Computed values

1. the aqueous cleavage of the Si-O bond of SiF2-O in the ring SiF2O(SiH2O)4 (a cluster model of SiO2) by HF with H3O⁺, 3 further explicit waters, etchant at 1 mol/L, its parts already together, associative path: LC-ωPBE-D3(BJ)/SMD//B3LYP-D4 (remark: this method missed its lab check) largest free energy barrier at 25 °C measured from the reactants or any preceding minimum 57.0 kJ/mol, log₁₀(k<sub>TST</sub>/s⁻¹) per bond (25 °C, [preassociated etchant] = 1 M) 2.8
2. aqueous cleavage of the Si-N bond of SiF2-NH in the ring SiF2NH(SiH2NH)2 (a cluster model of silicon nitride) by F⁻, 3 further explicit waters, etchant at 1 mol/L, an alternative to the lowest path found, associative path: ωB97M-V/C-PCM//B3LYP-D4 (remark: this method missed its lab check; ωB97M-V's Si-N barriers are far below those from measured etch rates) largest free energy barrier at 25 °C measured from the reactants or any preceding minimum 65.8 kJ/mol
3. the aqueous oxidation of the Si-H bond of Si(OH)2F-H by peracetic acid, 3 further explicit waters, etchant at 1 mol/L, multistep oxidation: ωB97M-V/SMD//B3LYP-D4 (remark: this method missed its lab check; probably too high, as this functional overestimates saddles with a long O-O bond) largest free energy barrier at 25 °C measured from the reactants or any preceding minimum 94.8 kJ/mol, lg(k/s⁻¹) per bond from Eyring theory at 25 °C and c(etchant) = 1 mol/L -3.8, log10 of the bimolecular Eyring rate constant per bond (L mol⁻¹ s⁻¹, 25 °C, dilute limit) -3.8
4. the aqueous cleavage of the Si-Ge bond of SiF3-GeH3 (a cluster model of SiGe) by HF2⁻, 3 further explicit waters, etchant at 1 mol/L, associative path: ωB97M-V/SMD//B3LYP-D4 (remark: this method missed its lab check; ωB97M-V's barriers for Ge and SiGe are far above those from measured etch rates) largest free energy barrier at 25 °C measured from the reactants or any preceding minimum 37.2 kJ/mol, lg(k/s⁻¹) per bond from Eyring theory at 25 °C and c(etchant) = 1 mol/L 6.3, log10 of the bimolecular Eyring rate constant per bond (L mol⁻¹ s⁻¹, 25 °C, dilute limit) 8.6
5. aqueous cleavage of the Si-H bond of Si(OSiH3)3-H (a cluster model of silicon's native oxide) by HF2⁻ with NH4⁺, 3 further explicit waters, etchant at 1 mol/L, its parts already together, associative path: PBE0-D3(BJ)/SMD//B3LYP-D4 (remark: this method missed its lab check) largest free energy barrier at 25 °C measured from the reactants or any preceding minimum 76.6 kJ/mol, log₁₀(k<sub>TST</sub>/s⁻¹) per bond (25 °C, [preassociated etchant] = 1 M) -0.6
6. the aqueous cleavage of the Si-O bond of Si(OSiH3)2F-OSiH3 (a cluster model of SiO2) by F⁻ with NH4⁺, 3 further explicit waters, etchant at 1 mol/L, its parts already together, an alternative to the lowest path found, associative path: r²SCAN-D4/SMD//B3LYP-D4 (remark: this method missed its lab check) largest free energy barrier at 25 °C measured from the reactants or any preceding minimum 67.1 kJ/mol
7. HF-mediated Si–O bond scission in the SiO<sub>2</sub> model cluster Si(OH)<sub>3</sub>-OSiH<sub>3</sub> in water, 6 further explicit waters, etchant at 1 mol/L, associative path: ωB97M-V/C-PCM//B3LYP-D4 (remark: this method missed its lab check) largest free energy barrier at 25 °C measured from the reactants or any preceding minimum 67.7 kJ/mol, lg(k/s⁻¹) per bond from Eyring theory at 25 °C and c(etchant) = 1 mol/L 0.9
8. the aqueous cleavage of the Si-Br bond of Si(SiH3)3-Br (a cluster model of silicon after a halogen's etch) by water (helped by NH3), 3 further explicit waters, etchant at 1 mol/L, an alternative to the lowest path found, associative path: ωB97M-V/SMD//B3LYP-D4 (remark: this method missed its lab check; rough, as a constrained structure stands in for a saddle) largest free energy barrier at 25 °C measured from the reactants or any preceding minimum 30.0 kJ/mol
9. aqueous oxidation of the Si-As bond of SiH2(OH)-AsH2 (a cluster model of arsenic-doped silicon) by HO2⁻, 3 further explicit waters, etchant at 1 mol/L, multistep oxidation: r²SCAN-D4/SMD//B3LYP-D4 (remark: this method missed its lab check) largest free energy barrier at 25 °C measured from the reactants or any preceding minimum 38.1 kJ/mol, lg(k/s⁻¹) per bond from Eyring theory at 25 °C and c(etchant) = 1 mol/L 6.1
10. the aqueous cleavage of the Si-O bond of Si(OH)3-OSi(OH)3 (a cluster model of SiO2) by H3PO4, 3 further explicit waters, etchant at 1 mol/L, a second alternative to the lowest path found, associative path: r²SCAN-D4/SMD//B3LYP-D4 (remark: this method missed its lab check) largest free energy barrier at 25 °C measured from the reactants or any preceding minimum 65.8 kJ/mol
11. aqueous oxidation of the Si-H bond of Si-H on the dimer of a nine-atom cage cut from Si(100) and capped with H (a cluster model of silicon) by peracetic acid, 3 further explicit waters, etchant at 1 mol/L, one-step oxidation: PBE0-D3(BJ)/SMD//B3LYP-D4 (remark: this method missed its lab check; B3LYP-D4 and ωB97M-V disagree, so the saddle may be misplaced) largest free energy barrier at 25 °C measured from the reactants or any preceding minimum 107.1 kJ/mol, lg(k/s⁻¹) per bond from Eyring theory at 25 °C and c(etchant) = 1 mol/L -6.0
12. aqueous cleavage of the Sc-N bond of Sc(OH)2(H2O)-NHSc(OH)2(H2O) (a cluster model of ScN) by H2O2 (keeping its O-O bond), 3 further explicit waters, etchant at 1 mol/L, an alternative to the lowest path found, a path on which the metal first binds the new group: LC-ωPBE-D3(BJ)/SMD//B3LYP-D4 (remark: this method missed its lab check; the metal has fewer neighbors than in many solids, so may react far more easily than its film; the metal may hold too few waters; ωB97M-V's barriers on metals are below measured ones; forms with a further bridge, which can be much lower, were left out) largest free energy barrier at 25 °C measured from the reactants or any preceding minimum 60.5 kJ/mol
13. aqueous SiF<sub>3</sub>-CH<sub>2</sub>SiH<sub>3</sub> + H2O reaction (Si–C cleavage, cluster model of SiC or SiCO), 3 further explicit waters, in pure water, an alternative to the lowest path found, associative path: DLPNO-CCSD(T)/CBS//B3LYP-D4 plus ωB97M-V/SMD solvation (remark: this method missed its lab check) largest free energy barrier at 25 °C measured from the reactants or any preceding minimum 165.8 kJ/mol
14. H<sub>3</sub>O⁺-assisted Si–O bond scission by HF in the aluminum silicate cluster Si(OH)<sub>3</sub>-OAl(OH)<sub>2</sub>(H<sub>2</sub>O) in water, 3 further explicit waters, etchant at 1 mol/L, its parts already together, associative path: ωB97M-V/SMD//B3LYP-D4 (remark: this method missed its lab check; the metal has fewer neighbors than in many solids, so may react far more easily than its film; the metal may hold too few waters; forms with a further bridge, which can be much lower, were left out) largest free energy barrier at 25 °C measured from the reactants or any preceding minimum 61.6 kJ/mol, log₁₀(k<sub>TST</sub>/s⁻¹) per bond (25 °C, [preassociated etchant] = 1 M) 2.0
15. aqueous oxidation of the Si-Si bond of SiH2(OH)-Si(SiH3)(GeH3)2 (a cluster model of SiGe) by peracetic acid, 3 further explicit waters, etchant at 1 mol/L, an alternative to the lowest path found, one-step oxidation: ωB97M-V/C-PCM//B3LYP-D4 (remark: this method missed its lab check) largest free energy barrier at 25 °C measured from the reactants or any preceding minimum 104.2 kJ/mol
16. HF attack on Si(CH<sub>2</sub>SiH<sub>3</sub>)<sub>2</sub>(OH)-CH<sub>2</sub>SiH<sub>3</sub> (a cluster representing SiC or SiCO) in water leading to Si–C cleavage, 3 further explicit waters, etchant at 1 mol/L, an alternative to the lowest path found, associative path: LC-ωPBE-D3(BJ)/SMD//B3LYP-D4 (remark: this method missed its lab check) largest free energy barrier at 25 °C measured from the reactants or any preceding minimum 175.7 kJ/mol